DFT results

Calculations on Y₄AlGa₃O₁₂ (space group P1̄, #2) with PBEsol yield a Voigt–Reuss–Hill shear modulus of 93.83 GPa, an E_Hill of 242.7 GPa, a largest normal-mode wavenumber at the simulation cell's Brillouin-zone center of 668.8 cm⁻¹, a mixing enthalpy with respect to Pnma YGaO₃ and Pnma YAlO₃ of 3.895 meV per atom, a VRH Poisson's ratio of 0.293 and a vL (polycrystal) of 7.277 km/s.
With PBEsol, we obtain for Cu₃Si₂ (space group R3̄m, #166) ([0001]–[11̄00] shear strain: +3.38%) (remark: without LO-TO splitting) an ω_max(Γ) of 344 cm⁻¹.
With AM05, we obtain for NaAuBaSe₂ (space group P2/c, #13) a computed bandgap energy of 1.99 eV.
With PBEsol, we obtain for NbSbP2O10 (space group P4mm) a ΔHf of -2.14 eV atom⁻¹.
Calculations on RuPdSi₂ (space group Fm3̄m, #225) with SCAN+rVV10 yield a ΔHf of -0.31 eV atom⁻¹.
Calculations on Li₂TlAs (space group Fm3̄m, #225) with MACE-MPA-0 (machine-learned potential) yield an atomic volume of 19.2 A^3/atom.
Calculations on Ba₂SrCaCu (space group P4/mmm, #123) (fixed Ba₂SrCaAg cell) with PBEsol yield a density of states within about 0.2 eV of the Fermi energy of 0.950 states/eV per atom, a Drude plasma energy ħω_p averaged over directions of 2.276 eV, an ωp (basal plane) of 2.302 eV, an unscreened plasma frequency along c of 2.222 eV, an orientationally averaged ρλ figure of merit of 36.49 10⁻¹⁶ Ω m² and a resistivity–mean free path product in the basal plane of 36.86 10⁻¹⁶ Ω m².
With PBEsol, we obtain for VIr3 (space group Pmmn) a computed bandgap energy of 0.00 eV.
Calculations on TiAs₂O₆F₂ (space group P3̄, #147) with HSE06+D3 yield a computed min. direct gap of 5.098 eV.
Calculations on Ga₂GeTe (space group I4̄2d, #122) (+3% equibiaxial strain in (001)) with PBEsol yield an atomic volume of 27.1 A^3/atom.
With HSEsol, we obtain for BaSrCaB₂O₆ (space group Cm, #8) a computed bandgap energy of 5.56 eV.
With HSE06, we obtain for Ga₃AlN₃Sb (space group Amm2, #38) an atomic volume of 14.6 A^3/atom.
With PBEsol on HSE06 bands + spin-orbit coupling, we obtain for SrPbS₂ (space group P4/mmm, #123) a spherically averaged electron mobility μn (300 K) of 381.4 cm2/V·s, an electron mobility perpendicular to the c axis at 300 K of 392.2 cm2/V·s, a μe along c at 300 K of 359.6 cm2/V·s, a directionally averaged hole mobility at 300 K of 384.5 cm2/V·s, a basal-plane hole mobility at 300 K of 388.0 cm2/V·s and a c-axis hole mobility at 300 K of 377.4 cm2/V·s.
With r2SCAN, we obtain for ZrNi₂P₂ (space group I4/mmm, #139) a lowest zone-centre optic mode frequency (negative when imaginary) of 150.2 cm⁻¹.
With SevenNet-0 (machine-learned potential), we obtain for magnesium hafnate (space group R3̄, #148) a C44 of 65.45 GPa, a VRH Poisson's ratio of 0.297, a vL (polycrystal) of 5.774 km/s, a speed of sound (shear waves, polycrystal) of 3.102 km/s and a θD from elastic constants of 454.1 K.
With HSE12, we obtain for TiNbCN (space group P3̄m1, #164) (fixed TiMoCN cell) a computed bandgap energy of 0.00 eV.
With PBEsol, we obtain for Sr₃Ca₃SnS₈ (space group R3̄m, #166) (+3% [112̄0] uniaxial strain, lateral dimensions fixed) (remark: without LO-TO splitting) an ω_max(Γ) of 261 cm⁻¹.
Calculations on BaCdSn (space group P6₃mc, #186) with WC yield a bulk modulus K of 40 GPa.
With HSE06, we obtain for ZnInAsSe (space group R3m, #160) a computed bandgap energy of 0.95 eV.
Calculations on CaAg₂Se₂ (space group P3̄m1, #164) with DD-r²SCANH yield a computed min. direct gap of 1.808 eV.
Calculations on RuPb₂ (space group I4/mcm, #140) (at 4.5 GPa) with r2SCAN yield a lowest zone-centre optic mode frequency (negative when imaginary) of 55.71 cm⁻¹.
Calculations on MgAlInS4 (space group P222) with PBEsol yield an atomic volume of 23.1 A^3/atom.
Calculations on Zr₂SiGeO₈ (space group I4̄m2, #119) with G0W0+BSE yield an EB of the lowest-lying direct exciton of 0.874 eV, a photon energy of the first optically allowed exciton resonance of 6.697 eV and a n(589 nm) with excitonic effects of 2.028.
Calculations on alpha-silver gallate (space group R3̄m, #166) ([112̄0]–[0001] shear strain: +1.5%) with PET-OMAD-S+D3(BJ) (machine-learned potential) yield a lowest zone-centre optic mode frequency (negative when imaginary) of 75.99 cm⁻¹.
Calculations on CaSrICl3 (space group R3m) with PBEsol yield a θD from elastic constants of 166.3 K.
With HSE06+BSE, we obtain for NaCaInF₆ (space group P3, #143) an EB of the lowest-lying direct exciton of 1.537 eV, a photon energy of the first optically allowed exciton resonance of 5.715 eV and a n(589 nm) with excitonic effects of 1.620.
Calculations on KBaYWO6 (space group F-43m) with PET-OMAD-S (machine-learned potential) yield a bulk modulus K of 141 GPa.
With LC-ωPBE, we obtain for PbZnS2 (space group Pmn21) (at 1 GPa) a computed min. direct gap of 6.389 eV.
Calculations on Be₂SSe (space group P4̄m2, #115) (at 4 GPa) with PET-OMat-S (machine-learned potential) yield an atomic volume of 15.2 A^3/atom.
Calculations on ZrNbP₂ (space group R3m, #160) with r2SCAN yield a density of states within about 0.2 eV of the Fermi energy of 0.566 states/eV per atom, a Fermi velocity averaged over the Fermi surface of 4.137 10⁵ m/s, a Drude plasma energy ħω_p averaged over directions of 4.055 eV, an ωp (basal plane) of 3.879 eV, an unscreened plasma frequency along c of 4.386 eV and an orientationally averaged ρλ figure of merit of 13.07 10⁻¹⁶ Ω m².
With B1WC, we obtain for PbZn₂HgSe₂Te₂ (space group Cm, #8) a computed bandgap energy of 1.67 eV.
With TPSSh, we obtain for RbPBr6 (space group C2/m) (+3% biaxial strain in the (001) plane, other dimensions held) a computed min. direct gap of 1.532 eV.